Computed values

Formula; Symmetry; System; Functional; Remark; Surface energy σ [J/m²]
Pb3Se2Te; P2/m, No. 10; (110) face, film 11.4 angstroms in thickness; SCAN; doubtful: it includes the strain energy of another functional's geometry; 0.4
LiAgMoO4; I-4, No. 82; (100) face, film 12.6 angstroms in thickness; DFT-r2SCAN; -; 0.3
RbK2SnSb3; Cm; (010) surface, 4.3 Å film; HISS+SOC; doubtful: it includes the strain energy of another functional's geometry; 0.3
Ta3W4Cr; P4/mmm, No. 123; (110) face, film 4.5 angstroms in thickness; PET-OMat-S (machine-learned potential); -; 2.7
Nb5VW4; P4/mmm; (101) surface, 6.3 Å film; DFT-HSE06; doubtful: it includes the strain energy of another functional's geometry; 3.4
Sr8Ca; I4/mmm, No. 139; (001) face, film 5.9 angstroms in thickness; DFT-r2SCAN; -; 0.4
TiVRuSn; F-43m, No. 216; (110) face, film 6.7 angstroms in thickness; vdW-DF-cx; doubtful: it includes the strain energy of another functional's geometry; 2.2
Sr2P; Fd-3m; (110) surface, 11.0 Å film; DFT-HSE06; doubtful: it includes the strain energy of another functional's geometry; 0.7
Ti3Ru; Immm, No. 71; (010) face, film 8.9 angstroms in thickness; r2SCAN+rVV10; -; 2.4
PuSi; Pnma; (001) surface, 11.2 Å film; PET-OMat-S (machine-learned potential); -; 1.2
InGa3AsSb3; R3m, No. 160; (11-20) face, film 10.8 angstroms in thickness; SOGGA; doubtful: it includes the strain energy of another functional's geometry; 0.5
C40 TaSi2; -; (11-20) face, film 10.3 angstroms in thickness; HSEsol; doubtful: it includes the strain energy of another functional's geometry; 2.7
Ru3Co2Ni2; Cm, No. 8; (010) face, film 3.9 angstroms in thickness; HISS; doubtful: it includes the strain energy of another functional's geometry; 2.0
Zr2GaC MAX phase; -; (11-20) face, film 8.2 angstroms in thickness; DFT-PBEsol; -; 2.2
V6Ga2C; I4/mmm, No. 139; (101) face, film 13.2 angstroms in thickness; r2SCAN+SOC; doubtful: it includes the strain energy of another functional's geometry; 2.4
Mg5In6Ga; Immm, No. 71; (001) face, film 6.7 angstroms in thickness; DFT-HSE06; doubtful: it includes the strain energy of another functional's geometry; 0.7